crystal & symmetry & system & functional & remark & binding energy of interstitial P to the vacancy (positive if they attract, without zero-point energy) [eV] & binding energy of interstitial P to the vacancy (positive if they attract, with zero-point energy from r2SCAN) [eV] \\
\hline
TaC & Fm-3m & P trapped at a vacancy of C, P next to 6 Ta & PBEsol on rescaled r2SCAN geometries & not checked against measurements; the small cell strains the interstitial, raising its energy & 5.27 & 5.27 \\
niobium disilicide (NbSi2) & P6_222 & one P atom captured by the Nb monovacancy, 4 Nb and 9 Si around the P atom, Si of the host moved out of lattice position & r2SCAN+rVV10 on rescaled r2SCAN geometries & not checked against measurements & 2.41 & 2.43 \\
RuO2 & P42/mnm & P trapped at a vacancy of Ru, P next to 6 O & RPBE on rescaled r2SCAN geometries & not checked against measurements; run without spin, though r2SCAN would give the crystal moments & 3.89 & 3.93 \\
Ti2N & P42/mnm & P trapped at a vacancy of Ti, P next to 5 Ti and 1 N, host N displaced off the lattice sites & RPBE on rescaled r2SCAN geometries & not checked against measurements; the lowest interstitial has a host atom off its site, which may take a high barrier to reach; in the undisturbed crystal it would dissolve less, bind to vacancies more strongly and perhaps move faster & 1.25 & 1.27 \\
Al & Fm-3m & P trapped at a vacancy, P next to 12 Al & PBEsol on rescaled r2SCAN geometries & not checked against measurements & 2.50 & 2.54 \\
titanium (Ti) & P6_3/mmc & P bound to a monovacancy, P in 12-fold Ti coordination & RPBE on rescaled r2SCAN geometries & not checked against measurements & 2.65 & 2.68 \\